CCN* → CN* + C* on Ru/Si-terminated RuSi(110) (CsCl structure) was studied in harmonic transition-state theory on r2SCAN+rVV10//rev-vdW-DF2 (remark: the same calculation in rev-vdW-DF2 missed its lab check on barriers), where its base-10 logarithm of the forward reaction rate constant in s⁻¹ at 200 °C equals -1.6, its base-10 logarithm of the forward reaction rate constant in s⁻¹ at 300 °C equals 0.9, its base-10 logarithm of the forward reaction rate constant in s⁻¹ at 400 °C equals 2.7 and its log10(k_rev/s⁻¹) at 300 °C, per site at unit coverages equals 2.0.

Within rev-vdW-DF2//r2SCAN+rVV10, NF3 on hydroxylated rutile SnO2(110) (4.7 terminal OH, 4.7 bridging OH per nm²) (molecular adsorbate, areal density 0.78 nm⁻²) (remark: not checked against measurements; depends on the slab's thickness) is found to have an E_ads (negative for stable adsorption) of -0.18 eV.

polar orthorhombic (Pca21) Hf0.5Zr0.5O2 with Gd on 12.5% of the cation sites and Nb on 12.5% of the cation sites (stress-free, one quasi-random Hf12Zr12Gd4Nb4O64 cell) was studied in HSE06 (remark: not checked against measurements; uncertain, as one strain is very soft), where its BH equals 141 GPa and its shear modulus G (VRH) equals 89 GPa.

Within r2SCAN+rVV10, the reaction MoO2Cl2 → MoO2Cl* + Cl* at a full inhibitor layer of HCOOH (bound by HCOOH → CHO2* + ½ H2; 5.6 per nm²), less one molecule per cell, on bare TiN(100) slab (1.78 nm² periodic slab model) (remark: not checked against measurements; from a constrained structure, not a true saddle) is found to have an ETS − E(separated reactants) of -2.24 eV, an Ea from the adsorbed state of 0.18 eV and a change in transition-state energy on inhibition, inhibited minus uninhibited, most favourable site on each surface of 1.71 eV.

Within a collision-limit estimate on CCSD(T)//PBE0-D3(BJ), the gas-phase reaction ZnCl2(NMe3) → ZnCl2 + NMe3 (remark: not checked against measurements) is found to have an upper limit of log10 k∞ (k∞ in s⁻¹) at 200 °C of 4.0, an upper limit of log10 k∞ (k∞ in s⁻¹) at 300 °C of 6.3 and an upper limit of log10 k∞ (k∞ in s⁻¹) at 400 °C of 7.8.

NaCl-type ZnO with Cd substituting 41.7% of the cations (σ = 0, single SQS configuration, Zn28Cd20O48) was studied in r2SCAN+rVV10 (remark: this method missed its lab check), where its relative energy with respect to the wurtzite phase equals 59.0 meV per formula unit.

The etch step (*O)(*Si)(*SiH)SiH + H2O2(g) → (*Si)(*SiH)SiH(OH) + *OOH (H2O2 breaking the Si-O back bond; O inserted in one of its back bonds) on H-Si(100) surface (2×1, 1 H on each dimer atom) (lateral cell size: 1.18 nm²) was studied in rev-vdW-DF2//r2SCAN+rVV10 (remark: not checked against measurements), where its E(product) − E(separated reactants) equals 0.27 eV.

Within CCSD(T)//PBE0-D3(BJ), the gas-phase reaction PH2(OtBu) → PH + tBuOH (remark: not checked against measurements; the products need a change of spin) is found to have an enthalpy of activation, ΔH‡, at T = 298 K for one step of 257.6 kJ/mol.

the reaction Co(CH2CHCH2)(CO)3(g) + 2 SiH4(g) → CoSi2(s) + 3/2 C2H2(g) + 3 CO(g) + 5 H2(g) was studied in r2SCAN+rVV10//rev-vdW-DF2 (remark: this method missed its lab check, putting depositions too far uphill), where its ZPE-uncorrected reaction energy (electronic energies only) equals 4.53 eV, its ΔG at 200 °C with each gas at 1 bar equals -0.03 eV, its ΔG at 300 °C with each gas at 1 bar equals -0.85 eV and its ΔG at 400 °C with each gas at 1 bar equals -1.69 eV.

The reaction Ti(NMe2)4 → C8H23N4Ti* + H* (by C-H scission; Ti(NMe2)4 = tetrakis(dimethylamido)titanium) on clean Mo(110) surface (1.12 nm² periodic slab model) was studied in optB88-vdW//r2SCAN+rVV10 (remark: not checked against measurements), where its reaction energy with the products still adsorbed and the surface annealed, referenced to the separated reactants equals -3.88 eV.

Within harmonic transition-state theory on rev-vdW-DF2, Mo(NH)F6* → Mo(HF)NF5* on the Mo/N-terminated β-Mo2N(001) surface (remark: this method missed its lab check on barriers; a reactant or product has no intact minimum; further bonds break past the saddle) is found to have a base-10 logarithm of the forward reaction rate constant in s⁻¹ at 200 °C of 5.4, a base-10 logarithm of the forward reaction rate constant in s⁻¹ at 300 °C of 6.8 and a base-10 logarithm of the forward reaction rate constant in s⁻¹ at 400 °C of 7.7.

an isolated pair of neutral O and La atoms (lowest electronic state found, relative to the separate atoms) was studied in scalar-relativistic CCSD(T) (remark: not checked against measurements), where its interaction potential at an internuclear distance of 1.4 Å equals -1.307 eV and its interaction potential at an internuclear distance of 1.5 Å equals -4.680 eV.

Within transition-state theory on optB88-vdW//r2SCAN+rVV10, the reaction Hf(NMe2)4 → Hf(NMe2)3* + NMe2* (Hf(NMe2)4 = tetrakis(dimethylamido)hafnium) at a full inhibitor layer of butanal (bound by butanal → C4H7O* + ½ H2; 4.0 per nm²) on clean W(110) surface (A = 1.48 nm², P = 10 Pa) (remark: not checked against measurements; a higher saddle may lie on the way; the inhibitors move aside, over an unknown barrier; with estimated vibrations) is found to have a log10 of the net rate per site in s⁻¹ at 150 °C, ignoring competing reactions of -37.9, a log10 of the net rate per site in s⁻¹ at 250 °C, ignoring competing reactions of -32.0 and a log10 of the net rate per site in s⁻¹ at 350 °C, ignoring competing reactions of -28.0.

Within r2SCAN, an O atom (bonded to 3 In and 1 Ga; 2.67 Å from the defect) at interstitial H (charge +1; as a hydroxyl; nearest metals In at 2.5 Å, In at 2.6 Å, Ga at 2.6 Å, In at 2.6 Å and In at 2.7 Å) in amorphous In-Ga-O with In:Ga = 2:1 (remark: not checked against measurements; a learned potential made the glass; without the cell's charged background, about 0.2 eV higher per unit of positive charge; with the core hole its sign may differ) is found to have a ΔEB(O 1s, initial state) with respect to the pristine-film O average of 0.20 eV and a defect-induced initial-state shift in the O 1s binding energy of the same atom of 0.12 eV.

CH3NH2(ads) → CH3NH(ads) + H(ads) on CoAl(110) with mixed Al/Co termination was studied in harmonic transition-state theory on RPBE//rev-vdW-DF2, where its base-10 logarithm of the forward reaction rate constant in s⁻¹ at 200 °C equals 3.2, its base-10 logarithm of the forward reaction rate constant in s⁻¹ at 300 °C equals 4.9, its base-10 logarithm of the forward reaction rate constant in s⁻¹ at 400 °C equals 6.1, its log10(k_rev/s⁻¹) at 300 °C, per site at unit coverages equals 2.6 and its log10 of the reaction probability per incident gas molecule at 300 °C equals -8.4.

Within rev-vdW-DF2, an ordered monolayer of the phosphonic acid C10H6F17O3P (R-PO(OH)2 → RPO3H* + ½ H2, R = 1H,1H,2H,2H-perfluorodecyl) on bare Ta(110) surface (remark: not checked against measurements; a small difference, which magnifies errors) is found to have an energy change per molecule added on taking the packing density from 2.61 to 3.26 per nm² (negative if energy is released) of -2.8 eV and an energy change per molecule added on taking the packing density from 3.26 to 3.72 per nm² (negative if energy is released) of -3.7 eV.

a-In-Ga-Zn-O (In:Ga:Zn = 4:2:3) containing an H_i defect (sample #6 (168 atoms), Fermi level at the CBM, relative to ½H2) was studied in r2SCAN (remark: a learned potential made the glass; the activation energy is too high, to judge by measurements), where its ΔEf(min) + ΔEm(long-range) for charge state +1 equals -0.16 eV.

Within r2SCAN+rVV10 with HSE06 band edges, cobalt in an interstitial position in wurtzite cadmium selenide [#186] (remark: a lower state may be missing; spin-orbit coupling matters here, and is left out; less sure for a partly filled d or f shell) is found to have a (2+/+) charge transition level above the VBM of 0.61 eV and a (2+/+) charge transition level below the CBM of 0.98 eV.

Y-doped monoclinic HfO2 (P21/c) with Y on 12.5% of cation sites and charge-compensating vacancies on 3.12% of O sites (σ = 0, single SQS configuration, Hf28Y4O62) was studied in HSE06 (remark: not checked against measurements), where its calculated energy band gap (counting any defect levels) equals 5.31 eV.

epitaxial Co strained to the in-plane lattice of Au(110) was studied in PBEsol (remark: the same calculation in r2SCAN+rVV10 missed its lab check on wetting; a layer relaxed to another structure in this method; includes a change of the substrate itself; a form with a torn or sheared substrate is lower), where its energy per atom to bury the first monolayer beneath the top substrate layer equals -0.11 eV.

Si-terminated MnP-type RhSi(011) with Ag substituted for one Rh atom 3.3 Å below the surface (indexed with b < a < c) was studied in r2SCAN+rVV10 on rescaled rev-vdW-DF2 geometries (remark: the same calculation in rev-vdW-DF2 missed its lab check on pure metals), where its formation energy of substitutional Ag on the Rh site (referenced to the elemental solids) equals 2.23 eV.

Within r2SCAN+rVV10, 6.25 cat.% Gd + 3.12 cat.% Ce co-doped tetragonal HfO2 (P42/nmc) with compensating O vacancies on 1.56% of O sites (σ = 0, single SQS configuration, Hf29Gd2CeO63) (remark: not checked against measurements; the tetragonal cell is distorted, and is tetragonal only on average; the cell is held, and may deform if free) is found to have an average high-frequency dielectric constant ε∞ of 4.79.

Within LDA, a 3-layer stack of H-MoTe2 in AbA BcB CaC stacking (atomic planes listed from the bottom, A/B/C for anions and a/b/c for cations) (remark: not checked against measurements; the LDA lacks long-range dispersion) is found to have an interlayer adhesion energy per interface of 13.65 meV/Å².

Within r2SCAN+rVV10, wurtzite GaN with Zn on 16.7% of the cation sites and Zr on 16.7% of the cation sites ((0001) film at +2% biaxial strain, one quasi-random Ga32Zn8Zr8N48 cell) is found to have a density of 5.839 g/cm^3, an effective polar phonon frequency for E ⊥ c of 493 1/cm and an effective frequency of polar phonons polarized along c of 392 1/cm.

Within r2SCAN, K on W's site in amorphous WN (mean over sites) (remark: not checked against measurements; a learned potential made the glass; only 2 sites gave a value; sites were chosen for an easy hop of the host's atom) is found to have a binding energy with an adjacent tungsten vacancy, positive when binding is favorable of -0.01 eV.

Within rev-vdW-DF2//r2SCAN+rVV10, the removal of one surface atom as CuF2(g) on F-adsorbed Cu(111) (θ = 27.3 F/nm², initially adsorbate-free surface) (in-plane supercell area: 0.66 nm2) (remark: not checked against measurements; a rebuilt layer, which a real surface needn't reach; an upper bound; its electronic state is in doubt) is found to have a minimum removal energy over the sites sampled, any ligands coming from the surface of 2.62 eV.

Within ωB97M(2)//PBE0-D3(BJ), the gas-phase reaction Hf(vinyl)(NMe2)3 → Hf(NMe2)3 + vinyl (remark: not checked against measurements) is found to have a bond dissociation enthalpy at 298 K of 379.0 kJ/mol.

the gas-phase reaction WBr → W + Br was studied in a collision-limit estimate on ωB97M-V//PBE0-D3(BJ) (remark: not checked against measurements; a ground state's spin is unsure), where its upper limit of log10 k∞ (k∞ in s⁻¹) at 200 °C equals -23.5, its upper limit of log10 k∞ (k∞ in s⁻¹) at 300 °C equals -16.9 and its upper limit of log10 k∞ (k∞ in s⁻¹) at 400 °C equals -12.3.

An O atom (bonded to 2 Ga and 1 Zn at 1.83 to 1.96 Å) in underdense amorphous InGaZnO4 of density 5.24 g/cm³ (sample 2, generated by quenching, no defect introduced) was studied in LAK on r2SCAN geometries (remark: such values missed their lab check; a learned potential made the glass), where its ¹⁷O QCC (C_Q) equals -4.20 MHz.

Within ωB97M-V/SMD//B3LYP-D4, the first transition state in the aqueous cleavage of the Si-Si bond of Si(SiH3)(OH)2-SiH3 (a cluster model of silicon) by HF (3 further explicit waters, etchant at 1 mol/L, associative path; at this point: Si-F forms and 2 H transfers) is found to have a Si–Si(leaving group) Wiberg bond index of 0.93, an intrinsic atomic orbital partial charge on the central silicon atom of 1.09 e, a leaving Si atom charge (IAO) of 0.33 e and a Wiberg bond index of the forming Si–F bond of 0.20.

Within r2SCAN ΔSCF, sodium on the zinc site paired with silicon on the zinc site in ZnO (zinc(II) oxide) (charge +1, atom: O with 1 Si at 1.63 Å, 2 Zn at 2.07 to 2.09 Å and 1 Na at 2.26 Å, 1.6 Å from the defect) (remark: such values missed their lab check) is found to have an O 1s binding energy shift with respect to the pristine bulk of 1.45 eV, an initial-state term of ΔEB(O 1s) (defective minus perfect crystal) of 0.83 eV and a core-hole screening component of the oxygen 1s XPS chemical shift vs. the defect-free crystal of 0.62 eV.

Within r2SCAN, interstitial fluorine diffusion in AlAs (aluminum arsenide) (path: the lowest for long-range travel, charge -1) (remark: not checked against measurements) is found to have an Em of 1.39 eV, a pressure derivative of the migration barrier, dE_m/dP of 1.9 Å3, a strain derivative of the migration barrier for biaxial strain in the (001) plane (tensile positive), minimum over orientations of -93 meV/%, a biaxial strain sensitivity of the activation energy for migration, (001) plane, tension positive, signed maximum over orientations of 32 meV/%, a smallest signed change in migration barrier per unit tensile strain over all orientations, uniaxial stress along [110] of -114 meV/% and a (∂Em/∂ε)_max over orientations, uniaxial stress along [110], tension positive of 22 meV/%.